gaseous NbF5(OMe2)⁻, doublet, anion of: (dimethyl ether)pentafluoroniobium / ωB97X-D3(BJ) / shortest Nb-F distance (center to ligand): 1.910 Å / longest Nb-F distance (center to ligand): 2.002 Å / Nb-O distance: 2.343 Å / smallest F-Nb-F angle: 89 degrees / largest F-Nb-F angle: 175 degrees / smallest F-Nb-O angle: 77 degrees